DFT results

## Si(001)-(2×1):H surface (termination intact outside the sites involved), band of the antisymmetric Si-H stretch of SiH3 bonded to Ge (4 modes per cell) at the reacting site after the step Si2H6(g) → SiH3* + SiH3* (at the two atoms of one dimer (bare Ge and bare Ge)), 2.4 nm² surface cell
DFT (PBEsol) results
remark: not checked against measurements; the product may have lower forms
IR band intensity per simulation cell (electric field along the surface normal): 11 km/mol